Calculated properties

N_Si associated with H near the interface between SiO2 and Si(001), model 2 (depth in Si = 8.3 Å, relative to interface 1) was studied in HSE (remark: one site in one model; one charge is only metastable; the passivant doesn't stay bonded at the defect; this method missed its lab check), where its +1/0 trap level above the silicon valence band edge equals -0.39 eV.